## one Ti atom on a perfect, vacancy-free 1T-HfS2 ML sheet (freestanding), where it lands
r2SCAN+rVV10 results
remark: this method missed its lab check
d_⊥ from the sheet mid-plane: 2.33 angstrom

## one Ne atom on free-standing monolayer h-BN with a triangular nine-atom hole (six B and three N) whose 9 rim atoms each carry one H, in its physisorption well
r2SCAN+rVV10 results
absolute height relative to the sheet midplane: 1.34 angstrom
lateral distance d_lat to the centre of the defect: 0.85 angstrom
Bader net charge Q_Ne: -0.01 e
minimum guest-to-sheet neon–hydrogen distance r_min: 2.59 angstrom
minimum guest-to-sheet neon–nitrogen distance r_min: 3.24 angstrom
maximum atomic displacement in the sheet: 0.02 angstrom

## Ag adatom on freestanding 1H-MoS2 (monolayer) with one Mo atom substituted by Re, at the transition state for passing through
r2SCAN+rVV10 results
d_⊥ from the sheet mid-plane: 0.00 angstrom
Bader effective charge of Ag, positive for electron loss: 0.17 e
Hirshfeld-partitioned spin magnetization on Ag: 0.00 μ_B
M_tot: 0 μ_B
nearest-neighbor Ag–S distance: 2.37 angstrom
nearest-neighbor Ag–Re distance: 2.47 angstrom

## one Cu atom on a perfect, vacancy-free 1H-TaS2 ML sheet (freestanding), at the transition state for passing through
rev-vdW-DF2 results
d_⊥ from the sheet mid-plane: 0.32 angstrom
Bader effective charge of Cu, positive for electron loss: 0.24 e
Hirshfeld-partitioned spin magnetization on Cu: 0.00 μ_B
M_tot: 0 μ_B
nearest-neighbor Cu–S distance: 2.21 angstrom
nearest-neighbor Cu–Ta distance: 2.51 angstrom

## K adatom on free-standing single-layer hexagonal BN with a four-atom vacancy (one N plus its three nearest neighbours) whose 6 rim atoms are singly H-terminated, where it lands
r2SCAN+rVV10 results
remark: this method missed its lab check
d_⊥ from the sheet mid-plane: 3.17 angstrom

## one Sb atom on a free-standing 1H-WSe2 monolayer with a top-bottom Se vacancy pair at the closest possible separation, at the transition state for passing through
r2SCAN+rVV10 results
d_⊥ from the sheet mid-plane: 1.27 angstrom
Bader effective charge of Sb, positive for electron loss: -0.21 e
Hirshfeld-partitioned spin magnetization on Sb: 0.01 μ_B
M_tot: 1 μ_B
nearest-neighbor Sb–W distance: 2.60 angstrom
structural deformation energy of the sheet: 5.21 eV

## V adatom on free-standing graphene with a divacancy having 4 edge C atoms substituted by O, where it lands
r2SCAN+rVV10 results
remark: this method missed its lab check
d_⊥ from the sheet mid-plane: 0.51 angstrom

## one Ca atom on a free-standing 1H-MoS2 monolayer with a top-bottom S vacancy pair at the closest possible separation, where it lands
r2SCAN+rVV10 results
remark: this method missed its lab check
d_⊥ from the sheet mid-plane: 2.60 angstrom

## single Ga atom on freestanding graphene with a divacancy reconstructed into three pentagons and three heptagons, at the transition state for passing through
r2SCAN+rVV10 results
d_⊥ from the sheet mid-plane: 1.01 angstrom
Bader effective charge of Ga, positive for electron loss: 1.13 e
Hirshfeld-partitioned spin magnetization on Ga: 0.00 μ_B
M_tot: 0 μ_B
nearest-neighbor Ga–C distance: 1.91 angstrom
structural deformation energy of the sheet: 8.32 eV

## Al adatom on free-standing single-layer 1H-MoS2 containing three empty S columns about one ring, where it lands
r2SCAN+rVV10 results
remark: this method missed its lab check
d_⊥ from the sheet mid-plane: 1.41 angstrom

## individual Ag atom on free-standing graphene with a pore-6 defect (six atoms of one ring removed), its 6 edge atoms each decorated with a single H, at the transition state for passing through
r2SCAN+rVV10 results
d_⊥ from the sheet mid-plane: 0.00 angstrom
Bader effective charge of Ag, positive for electron loss: 0.29 e
Hirshfeld-partitioned spin magnetization on Ag: 0.33 μ_B
M_tot: 1 μ_B
nearest-neighbor Ag–H distance: 2.05 angstrom
structural deformation energy of the sheet: 0.67 eV

## one Bi atom on free-standing pristine monolayer 1H-MoTe2, where it lands
r2SCAN+rVV10 results
remark: this method missed its lab check
d_⊥ from the sheet mid-plane: 4.72 angstrom